Calculated properties

Crystal & Symmetry & Case & Theory & Remark & Result \\
\hline
NiAlO4 & Pmmm & - & r2SCAN & - & heat of formation -1.64 eV per atom \\
K₃Ir₂O₆ & R3̄ & neutral Ir monovacancy (site 2 of 3), 44-atom cell, chemical potentials of the pure elements & rSCAN & doubtful: it includes the strain energy of another functional's geometry & energy of formation 2.33 eV \\
(010)-oriented KBr₃ surface & P1̄ & 12.3-Å-thick slab & PBEsol & - & VBM depth below vacuum 6.14 eV \\
ThNI & P4/nmm & - & SevenNet-0+D3(BJ) (machine-learned potential) & - & mean atomic volume 25.2 Å³/atom \\
CuAl2O4 & I41/amd & Cd substituting for Cu, 1 in 4 & MACE-MPA-0 (machine-learned potential) & - & energy of substitution -1.07 eV \\
(110)-oriented Hf₃MnIr₂ surface & P4/mmm & 4.6-Å-thick slab & HSE03 & - & theoretical VBM–CBM gap 0.00 eV \\
BaSrPtZn & R3m & - & r2SCAN+SOC & doubtful & ⟨v_F⟩ 3.375 10⁵ m/s \\
TiAl₁₂ & Im3̄ & - & HSE06 & - & N(E) within ~0.4 eV of E_F 0.464 states/eV per atom \\
ordered W₀.₂₅Mo₀.₇₅P₁.₅As₀.₅ & Cm & Se on the P site (site 2 of 6), 1/18 substitution & BEEF-vdW & - & N(E) within ~0.4 eV of E_F 0.208 states/eV per atom \\
(110)-oriented wurtzite-derived Mg₂SbN₃ surface & Cmc2₁ & 10.2-Å-thick slab & PBEsol+D3(BJ) & doubtful: it includes the strain energy of another functional's geometry & E_surf 2.11 J m-2 \\
(100)-oriented MgLaZn₂In surface & I4̄m2 & 4.4-Å-thick slab & r2SCAN & - & N(E) within ~0.2 eV of E_F 0.957 states/eV per atom \\
In₆AlAs₂Sb₅ & Cm & neutral In antisite on the Sb site (site 1 of 5), supercell of 42 atoms & r2SCAN & - & average outward movement of the atoms coordinating the defect site -0.011 Å; largest host-atom relaxation distance 0.082 Å \\